DFT results

We ran isotropic Eliashberg theory in PBEsol on Ga3V (I4/mmm, no. 139) and found that its superconducting temperature by isotropic Eliashberg theory is 0.0 K.

We ran isotropic Eliashberg theory in PBEsol on Tc2MoPH2 (P-6m2, no. 187) and found that its superconducting temperature by isotropic Eliashberg theory is 1.1 K.

We ran isotropic Eliashberg theory in PBEsol on AlMg2La (F-43m, no. 216) and found that its superconducting temperature by isotropic Eliashberg theory is 0.0 K.

When Ti2Hf4C (R-3m, no. 166) is calculated with isotropic Eliashberg theory in PBEsol, the superconducting temperature by isotropic Eliashberg theory is 0.0 K.

We ran isotropic Eliashberg theory in PBEsol on diplatinum silicide (I4/mmm, no. 139) and found that its superconducting temperature by isotropic Eliashberg theory is 0.0 K.

When Ag3PtNa2 (R-3m, no. 166) is calculated with isotropic Eliashberg theory in PBEsol, the superconducting temperature by isotropic Eliashberg theory is 0.0 K.

When Heusler LiAg2In (Fm-3m) is calculated with isotropic Eliashberg theory in PBEsol, the superconducting temperature by isotropic Eliashberg theory is 0.1 K.

When CsCl-type TlY is calculated with isotropic Eliashberg theory in PBEsol, the superconducting temperature by isotropic Eliashberg theory is 0.0 K.

When In5CoLa (P4/mmm, no. 123) is calculated with isotropic Eliashberg theory in PBEsol, the superconducting temperature by isotropic Eliashberg theory is 0.0 K.

We ran isotropic Eliashberg theory in PBEsol on Ga2NbZr3 (P-3m1, no. 164) and found that its superconducting temperature by isotropic Eliashberg theory is 4.4 K.

We ran isotropic Eliashberg theory in r2SCAN on Y2GeSi2 (Immm, no. 71) and found that its superconducting temperature by isotropic Eliashberg theory is 0.0 K.

When InCd3 (Pm-3m, no. 221) is calculated with isotropic Eliashberg theory in PBEsol, the superconducting temperature by isotropic Eliashberg theory is 1.2 K.

We ran isotropic Eliashberg theory in PBEsol on ScTi3N4 (I4/mmm) and found that its superconducting temperature by isotropic Eliashberg theory is 4.3 K.

When Th2PoTe (Fm-3m, no. 225) is calculated with isotropic Eliashberg theory in PBEsol, the superconducting temperature by isotropic Eliashberg theory is 0.0 K.

We ran isotropic Eliashberg theory in r2SCAN on MoScB3 (Cmcm, no. 63) and found that its superconducting temperature by isotropic Eliashberg theory is 0.0 K.

When Hf3Ge2 (P4/mbm, no. 127) is calculated with isotropic Eliashberg theory in r2SCAN, the superconducting temperature by isotropic Eliashberg theory is 0.8 K.